Calculations on Pd at the Ru position in TiTa₃RuCo₇ (No. 160) (1 in 4) with GGA-PBEsol yield an energy of substitution of 0.29 eV.

With HSE06, we obtain for vanadium at the Al position (site 1 of 3) in h-TiAl₂ (1 in 24) (remark: doubtful: it includes the strain energy of another functional's geometry) an energy of substitution of 0.27 eV.

Calculations on In at the Ti position in B11 TiAu (No. 129) (1 in 16) with HSE06 yield an energy of substitution of 1.03 eV.

Calculations on Pt at the Pd position in Pd₃Te₈ (No. 148) (1 in 9) with OFR2 (remark: doubtful: it includes the strain energy of another functional's geometry) yield an energy of substitution of -0.06 eV.

Calculations on Cr at the Fe position (next to 2 Co, 4 Fe, 2 Ni and 4 Pt) in Fe₆Co₃Pt₄Ni₃ (No. 65) (1 in 12) with r²SCAN yield an energy of substitution of 0.72 eV.

Calculations on Ta at the Al position in Pt₃Al (No. 140) (1 in 8) with HSE06 yield an energy of substitution of -0.53 eV.

With GGA-PBEsol, we obtain for Co at the Rh position (site 2 of 2) in RhSi₂ (No. 12) (1 in 12) an energy of substitution of 0.24 eV.

Calculations on Sr substituting for K (site 2 of 2) in K2PbHgCl6 (R3) (1 in 6) with LDA (remark: doubtful: it includes the strain energy of another functional's geometry) yield an energy of substitution of -0.53 eV.